{"compound": "gas-phase dissociative electron attachment e⁻ + AlCl(OEt) → AlCl + OEt⁻", "method": "CCSD(T)//ωB97X-D3(BJ)", "remark": "not checked against measurements", "thermochemical threshold at 0 K [eV]": 1.19}
{"compound": "low-density a-InGaZnO4 model with ρ = 4.75 g·cm⁻³", "system": "In atom (neighbours O at 2.07, 2.10, 2.10 and 2.44 Å; H at 1.80 Å; nearest metal Ga at 3.05 Å; 1.8 Å from the defect) at interstitial H (charge -1; as H on metal; nearest metals In at 1.8 Å, Ga at 3.0 Å, Ga at 3.0 Å, In at 3.0 Å and Zn at 3.1 Å)", "method": "LAK on r²SCAN geometries", "remark": "such values missed their lab check, which had only other elements; a learned potential made the glass; usually not the lowest form at this charge", "nuclear quadrupole interaction constant C_Q(¹¹⁵In) [MHz]": 279, "asymmetry ηQ of the quadrupole coupling tensor": 0.35}
{"compound": "gaseous WF3Cl2⁻", "system": "triplet, anion of: dichlorotrifluorotungsten", "method": "PBE0-D3(BJ)//ωB97X-D3(BJ)", "remark": "the singlet is spin-contaminated, so the true gap is probably about twice this", "ΔE_elec(singlet − triplet) [eV]": 0.37}
{"compound": "aqueous-phase rupture of the Zr–N linkage in ZrF3-NHZr(OH)3, a molecular model of surface-oxidised zirconium nitride, by water alone", "system": "hydrolysis in pure H₂O, 3 explicit waters in addition to the reactants", "method": "LC-ωPBE-D3(BJ)/SMD//B3LYP-D4", "remark": "this method missed its lab check; the change with temperature is unreliable; the metal has fewer neighbors than in many solids, so may react far more easily than its film; the metal may hold too few waters; ωB97M-V's barriers on metals are below measured ones; forms with a further bridge, which can be much lower, were left out", "log10(k_Eyring/s⁻¹) per bond at 80 °C in pure water": 1.2, "log10(k_Eyring/s⁻¹) per bond at 160 °C in pure water": 3.4}
{"compound": "TiN (100), bare", "system": "bis(tert-butylimido)bis(dimethylamido)molybdenum adsorbed on a full inhibitor layer of acetylacetone (enol) (bound by Hacac → C5H7O2* + ½ H2; 3.4 per nm²), less one molecule per cell,, slab cell with a surface area of 1.78 nm²", "method": "r²SCAN+rVV10", "remark": "not checked against measurements", "energy of molecular adsorption, with negative values meaning bound [eV]": -0.84}
{"compound": "amorphous HfO2 with 6.7 OH per nm²", "system": "trimethylaluminium adsorbed, 1.19 nm² cell, gas at 10 Pa", "method": "transition-state theory on rev-vdW-DF2//r²SCAN+rVV10", "remark": "not checked against measurements; one patch of a glass that a learned potential made", "base-10 logarithm of the equilibrium fractional coverage of the intact adsorbate at 250 °C, without reactions": -2.6}
{"compound": "gas-phase dissociative ionization e⁻ + 1-C4H8 → CH3CH2CHCH⁺ (rearranged) + H + 2 e⁻", "system": "parent molecule: 1-butene", "method": "PBE0-D3(BJ)//ωB97X-D3(BJ)", "thermochemical threshold at 0 K [eV]": 11.74}
{"compound": "free-standing (100) film of 3 cation layers cut from body-centred tetragonal (P42/mnm) ZnO", "system": "indices based on a 5.5 × 5.5 × 3.3 Å unit cell, bare surfaces", "method": "r²SCAN+rVV10", "remark": "not checked against measurements", "average Bader charge per cation in cation layer 1 from each surface, both sides averaged [e]": 1.25, "average Bader charge per cation in cation layer 2 from each surface, both sides averaged [e]": 1.26}
{"compound": "added Ge atom in a-Si3N4", "system": "q = 0, cell-to-cell mean", "method": "HSE06 on r²SCAN geometries", "remark": "not checked against measurements; a learned potential made the glass; the guest binds to a flaw of the glass in some cells; a lower path may be missing", "barrier to diffuse 10 Å from its lowest-energy site [eV]": 4.36}
{"compound": "half-Heusler ZrNiBi", "system": "r2SCAN-optimized geometry", "method": "r²SCAN + Boltzmann transport with a constant relaxation time", "remark": "this method missed its lab check on Hall coefficients for a constant mean free path", "initial slope dρ_H/dB of the ordinary Hall resistivity at 295 K (negative if electron-like) [×10⁻¹⁰ m³/C]": -2.90}
{"compound": "amorphous In-Ga-Zn oxide (In:Ga:Zn = 1:3:6)", "system": "O atom (bonded to 2 Ga and 1 Zn; to 3 Ga and 1 Zn without the defect; 2.16 Å from the defect) at an O vacancy (charge +2; the missing O was bonded to 1 Ga and 2 Zn; nearest metals Ga at 1.8 Å, Zn at 2.6 Å, Zn at 3.0 Å, Zn at 3.3 Å and Zn at 3.5 Å)", "method": "LAK on r²SCAN geometries", "remark": "such values missed their lab check; a learned potential made the glass; includes a lasting rearrangement of the glass", "NQCC C_Q for ¹⁷O [MHz]": 3.80}
{"compound": "layered hexagonal (held flat) Al0.67Sc0.33N with Gd on 2.08% of the cation sites", "system": "stress-free, one quasi-random Al31Sc16GdN48 cell", "method": "DFT (r2SCAN)", "remark": "not checked against measurements", "cell length a [Å]": 3.452, "unit-cell parameter c [Å]": 4.306}